Calculations on MgZn₂O₃ (space group P3m1) (biaxially strained by -2.4% in the (0001) plane) with PET-MAD-S 1.6 (machine-learned potential) yield a volume of 11.5 Å^3/atom.